DFT results

GFN1-xTB (tight binding) predicts that monoclinic Co4GeSi3 (P21) (at 5 GPa) has a cell volume per atom of 11.3 Å³/atom.
PET-OMAD-S (machine-learned potential) gives cubic LaAgKCsCl6 (F-43m) a cell volume per atom of 31.6 Å³/atom.